{"compound": "Si dangling bond (backed by two Si and one Ge) with Sb in place of the Si near the interface of SiO2 on Si0.5Ge0.5(001) strained to Si", "system": "in the Si0.5Ge0.5, 0.8 Å away from interface 2", "method": "HISS", "remark": "one site in one model; shallow levels aren't counted", "stable charge across the gap of Si0.5Ge0.5 [e]": 0.00}
{"compound": "In-Ga-Zn oxide (amorphous, 1:1:2 metal atomic ratio)", "system": "Ga atom (bonded to 4 O; to 5 O without the defect; 3.23 Å from the defect) at interstitial H (charge +1; as a hydroxyl; nearest metals Ga at 2.5 Å, Zn at 2.6 Å, Ga at 2.7 Å, In at 2.7 Å and In at 2.8 Å)", "method": "r²SCAN", "remark": "not checked against measurements; a learned potential made the glass; includes a lasting rearrangement of the glass; without the cell's charged background, about 0.2 eV higher per unit of positive charge; with the core hole its sign may differ", "initial-state Ga 1s binding-energy shift (relative to its element's mean in the defect-free film) [eV]": 0.53, "initial-state Ga 1s binding-energy shift (relative to the same atom without the defect) [eV]": 0.26}
{"compound": "zircon-type ZrSiO4", "system": "iridium substituting for silicon (Ir_Si), μi = μi(pure element) for every species", "method": "rev-vdW-DF2 with HSE06 band edges", "remark": "not converged with the cell's size; not checked against measurements", "formation energy with Fermi level in mid gap [eV]": 10.00, "most stable charge with Fermi level in mid gap [e]": 0.00}
{"compound": "short-circuited TiN(111)/Hf0.5Zr0.5O2(001)/TiN(111) capacitor with a polar Pca2_1 film and Ti-terminated electrodes", "system": "8 cation planes thick, ordered alloy, rock-salt TiN strained to fit the film, abrupt single-domain model, polarization counted from cubic fluorite, with 1 O removed for each outermost cation at its top interface, polarized away from the top interface", "method": "PBEsol on r²SCAN+rVV10 geometries", "remark": "the same calculation in HSE06 missed its lab check; the film became distorted at an interface", "electron barrier (interface that the polarization points toward) [eV]": 0.35}